DFT results

According to HSE06, Ca3HfSn2N6 (C2/m) (remark: doubtful: it includes the strain energy of another functional's geometry) has a CaHfN2–CaSnN2 mixing energy (R-3m endmembers as reference) of 49.91 meV per atom.